DFT results

crystal  symmetry  theory  bulk modulus [GPa]  observed
Al8 F48 In1 Na6 Rb17  Fm$\bar{3}$m, #225  r²SCAN  47  -
S5 Sc3 Tl1  C2/m, #12  r2SCAN+rVV10  49  -
Au1 O6 Y3  Cmmm, #65  GGA-PBEsol  153  -
Mo2 O6 Rh1  P4$_{2}$/mnm, #136  r²SCAN  269  -
SnB3O6  Pa-3  GGA-PBEsol  5  -
As3 O6 Sb1  P4$_{3}$32, #212  r2SCAN+rVV10  18  -
Hf1 O8 Si2 Zr1  I$\bar{4}$m2, #119  r²SCAN  232  -
Li2BiSbS4  Pmn21  r2SCAN+D4  36  -
Ge1 Mn2 Ti1  Fm$\bar{3}$m, #225  r²SCAN  95  -
CdZnTe2  Pna21  r2SCAN+rVV10  47  -
Au3 Li2  P4$_{1}$32, #213  r²SCAN  90  -
F1 Ga1 O1  Pmmn, #59  r2SCAN+rVV10  81  -
B2 O5 Ti1  P2$_{1}$/c, #14  r²SCAN  204  -
Nb9Rh26Pd9  Cm  r²SCAN  251  -
GaSeBr  P3m1  r2SCAN+D4  25  -
Ce$_{3}$CmO$_{8}$  Pm$\bar{3}$m, #221  r²SCAN  187  -
Cu9 Te1  P4/nmm, #129  r²SCAN  49  -
Mo2 O4 Zn1  Fd$\bar{3}$m, #227  r2SCAN+U  169  -
Ti3Cd2B4  P-3m1  GGA-PBEsol  150  -
Os3 Si2 Ti1  P$\bar{3}$m1, #164  r²SCAN  306  -
Ca5 O13 V3  P$\bar{3}$, #147  r2SCAN+U  62  -
Hf1 Si1 Zr2  P4$_{2}$/n, #86  r²SCAN  122  -
powellite (calcium molybdenum oxide)  -  r²SCAN  85  bulk modulus 80.17 GPa (tetragonal, single crystal, 298 K, Hill average of single-crystal constants, adiabatic, ultrasonic pulse)
Al5 As4 Li1 Te2  Pmc2$_{1}$, #26  r2SCAN+rVV10  56  -
In1 O4 Ru1  P2$_{1}$/c, #14  r²SCAN  200  -
Cs1 Mg1 Si1 Te3  P2$_{1}$/c, #14  r2SCAN+rVV10  16  -
C4 Ga2 Nb5  P6$_{3}$/mmc, #194  r²SCAN  208  -
HfZrO$_{4}$ (hafnium zirconate)  P2$_{1}$/c, #14  r²SCAN  215  -
Ca7 F48 Li1 Mg16  P1, #1  r²SCAN  61  -
Sc3Ti3C5  Cm  r²SCAN  157  -
Al1 As4 Ga2 In1  I$\bar{4}$2m, #121  r2SCAN+rVV10  71  -
Ba5 Ge5 N2  Imm2, #44  r2SCAN+rVV10  44  -